Within r²SCAN, CdSiN2 (I-42d) (-2.4% biaxial strain in the (001) plane) is found to have a hole mass (harmonic mean over directions) of 1.026 m_e, an energy relative to the unstrained cell of 10.06 meV/atom and a mean in-plane stress, positive in tension of -5.723 GPa. Within r²SCAN, NaAgBaFeV2O8 (P3m1) (+2% biaxial strain in the (0001) plane) is found to have a volume of 13.3 Å³ per atom.